DFT results

According to HSE06+D3, Zn2SeCl2 (P-3m1) (on the lattice of Zn2SCl2) has a lowest optical-branch frequency at the BZ center (negative for an imaginary mode) of 77.43 cm⁻¹.
According to r2SCAN, Mg3In (P63/mmc) has an intrinsic resistivity at 300 K of 9.7 uOhm cm.
According to HSE06, Pb5Se4Te (R3m) has a V/N of 40.0 Å³ per atom.
At the HSE06 level, Mo2BP (P6_3/mmc, hexagonal) shows a DOS near EF (about ±0.2 eV) of 0.435 states/eV per atom, a Hill shear modulus of 143.5 GPa, an E_Hill of 364.6 GPa, a single-crystal elastic constant C11 of 395.0 GPa, a single-crystal elastic constant C12 of 146.7 GPa and a single-crystal elastic constant C13 of 224.8 GPa.
At the HSE06 level, MgLuCu3Ag (R3m, rhombohedral) shows a DOS near EF (about ±0.2 eV) of 0.414 states/eV per atom.
According to optB88-vdW, Cd3Hg3S2Se4 (P1, triclinic) has an enthalpy of formation of -0.49 eV atom⁻¹.
According to r2SCAN, BaScAgSe3 (Cmcm, orthorhombic) has an enthalpy of formation of -1.66 eV atom⁻¹.
According to rVV10, Ca2AsPS6 (R3) (-1% biaxial strain in the (0001) plane) (remark: without LO-TO splitting) has a top zone-centre optical mode of 535 cm⁻¹.